{"compound": "titanium orthosilicate", "space_group": "P2, no. 3", "system": "+3.6% (001) biaxial strain, out-of-plane dimension fixed", "method": "revTPSS", "remark": "doubtful", "electron effective mass m* [m₀]": 7.00}
{"compound": "Ba1 Hf1 S2 Sb2", "space_group": "P4mm, no. 99", "method": "PET-MAD-S 1.6 (machine-learned potential)", "formation energy from the elements [eV per atom]": -1.19}
{"compound": "Mo1 Nb1 Te4", "space_group": "P-6m2, no. 187", "method": "rev-vdW-DF2", "crystal density [g cm⁻³]": 7.481, "mean NN distance [Å]": 2.768, "a [Å]": 3.603, "c [Å]": 13.80, "⟨d⟩ from the Nb site to its 6 NNs [Å]": 2.793}
{"compound": "cubic YSn3", "system": "with the lattice vectors of YIn3", "method": "r2SCAN", "DOS within ~0.2 eV of E_F [states/eV per atom]": 0.504, "average electron speed at the Fermi level [10⁵ m/s]": 7.925, "G_Hill [GPa]": 23.47, "E_VRH [GPa]": 64.04, "elastic modulus C11 [GPa]": 94.27, "elastic modulus C12 [GPa]": 70.89}